Computed values

We ran r2SCAN on cleavage fracture on a (100) plane decorated with Se_Mo substitutional defects in Mo (Im-3m, #229) (1 Se per 4 primitive in-plane unit cells (planar density 2.52 × 10¹⁴ cm⁻²), electrically neutral cell, fracture plane between layers initially 1.58 Å apart) (remark: not checked against measurements; r2SCAN probably overstates the clean faces' magnetism) and found that its change in rigid work of separation per Se atom relative to the pure crystal is -3.38 eV, its critical cleavage stress σc for rigid separation is 35.5 GPa and its relative change in peak traction with respect to the pure crystal is -17.1 %.